First-principles data

Crystal & Space group & System & Theory & Remark & Result \\
\hline
a-InGaZnO (In:Ga:Zn = 2:1:3) & - & O atom (bonded to 2 In and 1 Ga; to 2 In, 1 Ga and 1 Zn without the defect; 2.74 Å from the defect) at an O vacancy (charge 0; the missing O was bonded to 1 Ga and 2 Zn; nearest metals Ga at 1.4 Å, Zn at 1.5 Å, Zn at 2.1 Å, Zn at 3.1 Å and In at 3.5 Å) & r²SCAN & not checked against measurements; a learned potential made the glass; with the core hole its sign may differ & initial-state O 1s core-level binding energy shift relative to the O average in the defect-free film 0.02 eV; O 1s BE shift (initial state only, same atom, defective minus pristine) -0.39 eV \\
TaN & P-62m & Zr diffusing by the vacancy mechanism, Ta-site substitutional–vacancy pair, vacancy also on the Ta site & optB86b-vdW on r²SCAN geometries & not checked against measurements; may not be converged with the cell's size & binding energy of the solute–vacancy pair (positive values mean binding) -0.17 eV \\
vitreous In2O3 & - & one He atom, at one cell's bottleneck, in a ring of 3 In and 3 O atoms, centred 1.84 Å from the nearest atom of the undisturbed glass, closest contact He to O 1.99 Å & r²SCAN+rVV10 & not checked against measurements; a learned potential made the glass; bonds of the glass change & energy barrier for permeation from the gas phase to the highest saddle point on the most favourable path through the glass 1.88 eV; migration energy Em (deepest site to the peak of the lowest-barrier path across the glass) 1.42 eV; zero-point energy (ZPE) correction to the energy barrier for permeation 0.10 eV \\
amorphous ternary oxide containing indium and gallium in a mole ratio of 2 to 1 & - & metal with a share of the trapped electrons at interstitial H (charge -1; with two electrons trapped on metals) & r²SCAN ΔSCF & not checked against measurements; a learned potential made the glass; without the cell's charged background, about 0.2 eV higher per unit of positive charge; most sites may ionize in a larger cell; some sites aren't minima in HSE06; most sites include a lasting rearrangement of the glass; most sites are probably less stable than at charge +1 & mean shift in Ga 2p core-electron binding energy (ΔCEBE) across 10 sites where the atom is gallium, measured from that element's average in the defect-free film -0.50 eV; minimum Ga 2p core-level binding-energy shift over 10 Ga sites (relative to the Ga mean in the defect-free film) -0.87 eV; XPS binding-energy shift of Ga 2p from the gallium average in the defect-free film (highest value among 10 sites where the probed atom is Ga) -0.18 eV \\
hydroxyl-covered α-Al2O3(1-102) bearing 4.1 bridging and 4.1 terminal OH per nm² & - & surface Al atom (bonded to 5 O, and to Cl of the adsorbate; 1.6 Å below the adsorbate-free surface's top heavy atom) beside reacted SiMe3Cl (split into C3H9Si (on O) and Cl (on Al)), adsorbed at a surface density of 0.82 × 10¹⁴ per cm² & r²SCAN ΔSCF on r²SCAN+rVV10 geometries & its lab check passed, but had no case like this; other products may be lower & Al 2p3/2 core-level shift with respect to the substrate line 0.24 eV; initial-state component of the Al 2p3/2 binding energy shift with respect to the substrate line 0.19 eV; Al 2p3/2 core-level shift from the substrate line (final-state part only) 0.05 eV \\
ligand-exchange pathway from TaH2F3 + AlH3 to TaH3F2 + AlH2F in the gas phase & - & - & PBE0-D3(BJ)//ωB97X-D3(BJ) & not checked against measurements & enthalpy of reaction at 298 K -19.2 kJ mol⁻¹ \\
hexagonal GaN & - & As_N-Be_i, charge +2, Cs symmetry, local vibrational mode: the highest of 7 & RPBE at r²SCAN's lattice & may lie within the host's longitudinal optical band & ω_harm 757 1/cm \\
dissociative electron attachment to gas-phase WCl4(OH) yielding Cl⁻ and WCl3(OH) & - & - & CCSD(T)//ωB97X-D3(BJ) & not checked against measurements & 0 K thermochemical threshold energy -0.36 eV \\
Mo3Si & Pm-3n & La_Si, chemical potentials bounded by the elemental phases or spontaneous vacancy formation, competing compounds not considered & optB86b-vdW on r²SCAN geometries & not checked against measurements & La impurity formation energy in the Mo-rich limit, referenced to bulk La 4.82 eV; La impurity formation energy in the Si-rich limit, referenced to bulk La 6.05 eV \\
(-111) face of β-ZrF4 & - & reaction Zr* + 4 F* + 3 H(Me2amd)(g) → Zr vacancy + ZrF(Me2amd)3(g) + 3 HF(g) (Me2amd = N,N'-dimethylacetamidinate) at a top Zr atom (originally bonded to 6 F), A = 1.80 nm² per surface cell & HSE06-D3(BJ)//r²SCAN+rVV10 & r2SCAN+rVV10 missed its lab check on which materials etch & overall reaction energy per atom removed 3.72 eV \\
HF-assisted hydrolysis of the B–F bond of [BF3-F]⁻ in aqueous solution & - & 3 additional explicit water molecules, 1 M etchant, direct pathway without adduct formation & ωB97M-V/SMD//B3LYP-D4 & this method missed its lab check & ΔG of the reactant complex vs. separated reactants (25 °C) 26.4 kJ mol⁻¹; Gibbs energy at 25 °C of the activated complex (formation of B–O, rupture of B–F, 3 hydrogen transfers) taking the separated reactants as zero 139.0 kJ mol⁻¹; ΔG of the product complex vs. separated reactants (25 °C) 48.3 kJ mol⁻¹ \\
ZrO2 (polar orthorhombic, No. 29) doped with Sr and W on 6.25% and 6.25% of the cation sites respectively & - & zero pressure, single Zr28Sr2W2O64 SQS realization, uniform (no nucleation or domain walls) switching via Pbcm with through-plane O displacement past the cations & LDA & the same calculation in r2SCAN+rVV10 missed its lab check; real films switch at far lower fields & intrinsic coercive field from the maximum slope of the switching path, forward 14.7 MV/cm; backward-switching intrinsic Ec, from the steepest gradient of the energy–polarization path 15.0 MV/cm \\
added sulfur atom in amorphous Ta2N & - & mean of cells, lowest-energy site at occupancy 0.5, equilibrated with ideal spin-triplet S2 gas & r²SCAN & not checked against measurements; a most stable site has a host atom moved to another place, and a lower one may have been missed; a learned potential made the glass & decimal logarithm of the gas-phase pressure in bar at 25 °C -85.6; decimal logarithm of the gas-phase pressure in bar at 100 °C -66.4; decimal logarithm of the gas-phase pressure in bar at 400 °C -32.4 \\
single Sc-for-Si substitution 0.5 Å deep in the Si/Ti-terminated C54-TiSi2(131) slab & - & shortest axis a, longest axis c, scandium relaxes out of the lattice site & rev-vdW-DF2 & this method missed its lab check on pure metals; a host atom moved far off its site & substitution energy of Sc for Si relative to bulk Sc and bulk Si -0.35 eV; segregation energy relative to the equivalent site 4.6 Å below the surface (negative if this site is favored) -1.32 eV \\
H2 adsorbate on Ru(10-15) predosed with 1.8 dmpd per square nanometre & - & 1.69 nm² cell, dmpd: 2,4-dimethylpentadienyl & RPBE//rev-vdW-DF2 & the same calculation in rev-vdW-DF2 missed its lab check on clean surfaces; an adsorbed state may be short-lived; it may split as it lands & surface binding energy of the adsorbate, Eb (negative if bound) -0.31 eV \\
ordered Ga0.25Al0.75P & P-43m & Pd_Al, atomically ordered alloy, each species in equilibrium with its pure elemental phase & r²SCAN with HSE06 band edges & not checked against measurements & formation energy with the Fermi level at midgap 2.83 eV; lowest-formation-energy charge state at midgap 0.00 e \\
the gas-phase insertion Nb(CH3)3Cl2 + SiF2 → Nb(SiF2CH3)(CH3)2Cl2 & - & - & ωB97X-D3(BJ) & - & entropy of the singlet transition state relative to the separated reactants at 298 K and 1 bar -140.6 J/(mol K); ΔZPVE from the separated reactants to the singlet TS 2.5 kJ mol⁻¹ \\
polar o-HfO2 with 12.5% of the cations replaced by Al and 3.12% of the O sites left vacant as compensation & - & Hf28Al4O62 SQS supercell, one configuration, matched to the polar phase's (001) plane at +2% biaxial strain, own lowest-energy orientation & r²SCAN+rVV10 & not checked against measurements; a more distorted form of the stress-free polar phase is lower; the best-oriented polar phase is strongly distorted & relative energy (polar Pca2_1 film = 0) -19.1 meV per formula unit \\
w-AlN & - & C_Al, net spin moment: 0 μB for charge +1, 1 μB for charge 0 & r²SCAN & from an extrapolated curve; such values missed their lab check & lattice relaxation energy in charge state 0, starting from the relaxed structure of charge state +1 2.41 eV \\
substitutional Co on Ru sites at the RuAl(110)/3C-SiC(111) interface (Si-terminated SiC) & - & Γ = 1/1.64 atoms/nm², 13:20 interface supercell, twisted by 16.1°, SiC lattice strained 0.8% and -1.3% & GGA-PBEsol & not checked against measurements; an idealized interface, with no sites tried inside the SiC & segregation energy at the most stable site, relative to a substitutional site in bulk RuAl (negative = favorable segregation) 0.00 eV \\
ordered Ga0.875Al0.125As & F-43m & Pb_Ga, ordered alloy, Wyckoff position 4a, coordinated by 4 As at an average distance of 2.46 Å & DD-RSH-CAM & a charge may not be stable; this method missed its lab check & lowest stable charge state q -1 e \\
hydroxylated m-HfO2(001) at a bridging OH coverage of 7.6 nm⁻² & - & O atom (bonded to H and C; accepting an H bond from O, donating an H bond to O) of intact adsorbed hexafluoroacetylacetone (enol), adsorbed at a surface density of 0.95 × 10¹⁴ per cm² & HSE06 ΔSCF on r²SCAN+rVV10 geometries & its lab check passed, but had no case like this; at best metastable, as a reacted form is lower & EB(O 1s) (adsorbate-free surface E_vac = 0, calibrated to one experimental line) 538.61 eV; O 1s core-level shift with respect to the substrate line 3.30 eV \\
the reaction Ni(EtCp)2* → Ni(cyclo[C(CHCH3)CHCHCHCH])(EtCp)* + H* on Ni/Si-terminated NiSi(111) precovered with 2.6 N(CH3)2 per nm² & - & 1.54 nm² cell & harmonic transition-state theory on rev-vdW-DF2 & this method missed its lab check on clean surfaces' barriers; may be too fast, as any rise to the separated fragments isn't counted & lg(k_fwd/s⁻¹) at 200 °C 3.3; lg(k_fwd/s⁻¹) at 300 °C 5.1; lg(k_fwd/s⁻¹) at 400 °C 6.4 \\
second transition state in the aqueous cleavage of the Si-Br bond of Si(SiH3)3-Br (a cluster model of silicon after a halogen's etch) by acid hydrolysis with H3O⁺ & - & 4 further explicit waters, etchant at 1 mol/L, associative path; at this point: Si-Br breaks and H transfer & B3LYP-D4/C-PCM & - & Si–Br distance to the leaving group 3.025 Å; imaginary frequency magnitude 442 1/cm \\
CH3CH(CH3)OH(ads) → CH3CH(CH2)OH(ads) + H(ads) on Ir(111) at a Cl precoverage of 7.8 nm⁻² & - & lateral cell area: 1.03 nm² & harmonic transition-state theory on rev-vdW-DF2 & this method missed its lab check on clean surfaces' barriers; the layer rearranges into a higher form than its reference, and a lower one may exist; the search may have missed a lower arrangement of the layer; may be too fast, as any rise to the separated fragments isn't counted & lg(k_fwd/s⁻¹) at 200 °C 2.7; lg(k_fwd/s⁻¹) at 300 °C 4.3; lg(k_fwd/s⁻¹) at 400 °C 5.5; decadic logarithm of the reactive sticking coefficient at 300 °C in the absence of blocking by the layer -9.6 \\
gas-phase dissociative electron attachment e⁻ + Te(NEt2)(OH) → Te(OH) + NEt2⁻ & - & - & CCSD(T)//ωB97X-D3(BJ) & not checked against measurements & 0 K thermochemical threshold energy 1.31 eV \\
alpha-quartz GeO2 & - & F_O-H_i, charge 0, atom: O with 2 Ge at 1.76 to 1.79 Å, 2.6 Å from the defect & HSE06 ΔSCF on r²SCAN geometries & such values missed their lab check & ΔBE(O 1s) vs. defect-free bulk -0.36 eV \\
S diffusion along the coincidence interface of Ir(111) with bcc Ta(110) & - & heterointerface cell of 6:5 surface cells at 19.5°, Ta lattice strained to fit by 0.8% and -1.3% & GGA-PBEsol & the same calculation in r2SCAN missed its lab check; an idealized interface; metastable, as the host can rebuild around the defect; the defect probably lies lower away from the interface & Ea along [-101], with any defect formation energy included 0.57 eV; Ea along [1-21], with any defect formation energy included 0.57 eV \\
β-Ga2O3 & C2/m & Be_Ga-Li_i, charge +1, spin 1/2, on the Ga site with 4 O at a mean 1.84 Å, about Cs symmetry, nucleus: Ga with 5 O at 1.82 to 1.99 Å and 1 Li at 2.36 Å, 2.35 Å from the atom with the most spin & r²SCAN on HSE06 geometries & - & ⁶⁹Ga quadrupole coupling constant 5.46 MHz; spin-up minus spin-down electron count in the atom's Voronoi cell -0.002 electrons \\
W(110) with one threefold-site O atom per two top-layer W atoms (2×1 periodicity) & - & F atom (in F5Mo; bonded to Mo, and to W of the surface; one of 2 alike) of reacted MoF6 (split into F5Mo (on O and W) and F (on W)), adsorbed at a surface density of 0.88 × 10¹⁴ per cm² & r²SCAN on r²SCAN+rVV10 geometries & other products may be lower & Q_Bader of F (ground state) -0.71 e; Bader charge of F with the core hole (hole charge included) -0.04 e; adsorbate's uptake of Bader electrons in response to core ionisation (overstates the charge transfer) 0.59; peak-to-peak variation of the initial-state fluorine 1s shift among like atoms 0.20 eV \\
amorphous Ga-Zn oxide (Ga:Zn = 5:1) & - & O atom (neighbours Ga at 1.80 Å (which has 4 O), Ga at 1.86 Å (6 O), Ga at 2.33 Å (5 O); 3.69 Å from the defect) at an O vacancy (charge 0; the missing O was bonded to 3 Ga; nearest metals Ga at 1.3 Å, Ga at 1.4 Å, Ga at 3.0 Å, Ga at 3.2 Å and Ga at 3.5 Å), 1 eV broadening, energy scale calibrated to ZnO's measured peak & r²SCAN with a full core hole & not checked against measurements; a learned potential made the glass; includes a lasting rearrangement of the glass & oxygen K-edge photoabsorption cross section at peak 1 of 2 0.91 Mb; O K-edge absorption cross section at the 2nd of 2 peaks 0.77 Mb \\
MoN & Pnma & La diffusing by the vacancy mechanism, substituting for Mo, with an Mo vacancy partner, cell setting b < c < a & RPBE on r²SCAN geometries & the same calculation in r2SCAN missed its lab check; the perfect host can distort, which makes this less sure; a structure wasn't relaxed in its final electronic state & activation energy of diffusion at a fixed vacancy concentration 1.81 eV \\